DFT results

rev-vdW-DF2 gives Al(acac)Cl adsorbed on Al/Co-terminated CoAl(110) (acac: acetylacetonate) (remark: the program warned about an electronic state) a shortest bond from adsorbate Al to surface Co of 2.39 Å, a shortest bond from adsorbate Al to surface Al of 2.69 Å, a shortest bond from adsorbate C to surface Co of 2.06 Å, a shortest bond from adsorbate O to surface Al of 1.89 Å, a shortest bond from adsorbate C to surface Al of 2.50 Å and a longest C-C bond length within the adsorbate of 1.52 Å.